Q: What does PBE+D4 give for tetragonal Be2SeS in P-4m2, No. 115 (remark: doubtful: it includes the strain energy of another functional's geometry)?
A: The energy of mixing from BeSe and BeS in the F-43m structure is 15.40 meV/atom.